Simulation summary

An O atom (bonded to 2 Ga and 1 Zn at 1.83 to 2.00 Å) in amorphous InGaZnO4 of low density (5.53 g/cm³) (defect-free, quenched sample 8) was studied in HSE06 on r²SCAN geometries (remark: such values missed their lab check; a learned potential made the glass), where its nuclear quadrupole coupling constant C_Q of ¹⁷O equals 5.59 MHz.